Calculations on the surface reaction Ru(PF3)3_ads → Ru(PF3)2_ads + PF3_ads over Ru(0001) with harmonic transition-state theory on RPBE//rev-vdW-DF2 (remark: an earlier saddle may be higher) yield a lg(k_fwd/s⁻¹) at 200 °C of 6.5, a lg(k_fwd/s⁻¹) at 300 °C of 7.5, a lg(k_fwd/s⁻¹) at 400 °C of 8.3 and a log10(k_rev/s⁻¹) at 300 °C, per site at unit coverages of 7.6. With r2SCAN+rVV10//rev-vdW-DF2, we obtain for the reaction MoH2Cp2* + O* → MoH2(Cp)* + cyclo[CH(O)CHCHCHCH]* on Mo(110) (remark: this method puts whole depositions too far uphill) an energy of reaction with all species adsorbed separately of -0.40 eV. Calculations on the aqueous conversion of [Mn(NH3)3(H2O)3]²⁺ (octahedral, sextet) to [Mn(NH3)3(H2O)]²⁺ (tetrahedral, sextet) (balanced by liquid water) with r2SCAN-D4/SMD//B3LYP-D4 with no outer waters (remark: not checked against measurements) yield a standard free energy change ΔG° at 25 °C of 20.9 kJ/mol. With HSE06, we obtain for P(O) in zincite (zinc(II) oxide) (charge 0, spin 1/2, about C1 symmetry, nucleus: O with 4 Zn at 1.97 to 1.98 Å, 3.22 Å from the atom with the most spin) a principal component of A(¹⁷O) with the smallest absolute value of -15.2 MHz, a ¹⁷O HFC principal value A_ii (second largest in magnitude) of -15.3 MHz, a largest-magnitude principal value of the ¹⁷O hyperfine tensor of -44.6 MHz and a core spin-polarisation contribution to A_iso(¹⁷O) of 8.22 MHz. Calculations on the gas-phase dissociative electron attachment e⁻ + BMe2(OSiMe3) → BMe(OSiMe3)⁻ (rearranged) + CH3 with ωB97M-V//ωB97X-D3(BJ) (remark: not checked against measurements) yield a thermochemical threshold E_th(0 K) of 3.15 eV. Calculations on the dissociation of an isolated AlF(OH) molecule into Al(OH) and F⁻ upon capture of a free electron with r2SCAN-D4//ωB97X-D3(BJ) (remark: not checked against measurements) yield a thermochemical threshold E_th(0 K) of 1.60 eV. Calculations on CH3F* -> CH3* + F* on IrSi(011) with Si termination, in the b < a < c setting with RPBE//rev-vdW-DF2 (remark: not checked against measurements) yield an energy of reaction with all species adsorbed separately of -2.65 eV. With HSE06 on r2SCAN geometries, we obtain for an In atom (bonded to 5 O at 2.06 to 2.21 Å) in non-crystalline In–Ga–Zn oxide with [In]:[Ga]:[Zn] = 2:2:1 (sample 6, generated by quenching, no defect introduced) (remark: such values missed their lab check, which had only other elements; a learned potential made the glass; the sign means little, as η is near 1) an indium-115 quadrupolar coupling C_Q of -221 MHz. With ωB97X-D3(BJ), we obtain for gaseous SrO⁻ (doublet, anion of: strontium monoxide) a zero-point vibrational energy (ZPVE) of 0.038 eV and an ω_e of 620 cm⁻¹. With HSE06, we obtain for interstitial Ru in YAG (Y3Al5O12) [Ia-3d] (remark: a lower state may be missing; less sure for a partly filled d or f shell; an unsure finite-size correction; the host's gap may be too narrow; this method missed its lab check) a (4+/5+) transition level above the valence band of 0.65 eV and a (4+/5+) transition level below the conduction band of 5.64 eV. With PBEsol + Landauer transport, we obtain for the Σ33 (225)[1-10] symmetric tilt grain boundary in rock-salt TiN (remark: the same calculation in r2SCAN missed its lab check on pure metals' clean boundaries) a specific resistance of 1.82 fΩ m², a mean electron reflection probability of 69.6 % and a Landauer conductance per unit area of 0.3819 ×10¹⁵ S/m². Calculations on a surface O atom (bonded to 4 Al; 2.2 Å below the surface's top heavy atom; one of 21 alike) of α-Al2O3 (0001) (hydroxylated, bridging OH: 15.3 nm⁻²) with r2SCAN ΔSCF on r2SCAN+rVV10 geometries yield an O 1s binding energy (referenced to the vacuum level, calibrated to one measured line) of 534.48 eV. With harmonic transition-state theory on optB88-vdW//rev-vdW-DF2, we obtain for MoOI4(ads) → MoOI3(ads) + I(ads) on hexagonal MoSi2(10-11) (Si termination) (remark: the same calculation in rev-vdW-DF2 missed its lab check on barriers; the surface itself rearranges; the saddle has no imaginary mode on a rigid slab; the saddle is mainly another motion than the bond's breaking; further bonds break past the saddle) a log10(k_rev/s⁻¹) at 300 °C, per site at unit coverages of 0.5. Calculations on Zn/Ta co-substituted wurtzite AlN with cation-site fractions of 16.7% Zn and 8.33% Ta (σ = 0, single SQS configuration, Al36Zn8Ta4N48) with r2SCAN+rVV10 yield an effective CN of Al of 3.9, a mean bond length of aluminum atoms of 1.891 angstrom, an effective CN of Zn of 3.9, a mean bond length of zinc atoms of 2.022 angstrom, an effective CN of Ta of 3.9 and a mean bond length of tantalum atoms of 1.943 angstrom. With r2SCAN on HSE06 geometries, we obtain for the (V(Si)–H(i)) defect complex in c-elemental silicon (charge -1, spin 1, about C3v symmetry, nucleus: Si with 4 Si at 2.36 to 2.37 Å, 2.37 Å from the atom with the most spin, mean of 6 alike) (remark: the ground state is unsure) a spin-up minus spin-down electron count in the atom's Voronoi cell of 0.044 electrons. Calculations on a Si atom (bonded to 3 Si at 2.31 Å; 0.0 Å from the defect's centre; 1.3 Å into the Si from the interface) at a Si dangling bond (backed by three Si, a centre of the Pb family) (charge +1; 1.3 Å into the Si from the interface) in a stack of SiO2/Si(111) interface with HSE06 (remark: one small model of the interface) yield a ground-state IAO charge of Si of 0.27 e.